{"formula": "HfZrO4 (HZO)", "sg": "Pc", "case": "N_O center, O site, 2 Hf + 1 Zr neighbours at a mean 2.11 Å, net moment 1 μB at charge +2 and 0 μB at charge +1, metastable form at charge +1", "xc": "HISS", "remark": "the host also self-traps holes; such values missed their lab check", "vertical optical emission energy, defect to valence band, charge +1 before capture [eV]": 1.45, "E_abs for hole photoemission to the valence band from q = +2 (vertical) [eV]": 4.10}
{"formula": "alpha-quartz silica", "case": "C_Si-F_i associate, M_tot = 0 μ_B at q = +1, M_tot = 1 μ_B at q = 0", "xc": "HSE06", "remark": "the same atoms are lower as another defect; a lower electronic state was found; it has rearranged away from the named sites; such energies were too low in their lab check", "vertical emission energy for radiative electron capture at charge state +1 [eV]": 0.47, "E_abs for hole photoemission to the valence band from q = +1 (vertical) [eV]": 7.35}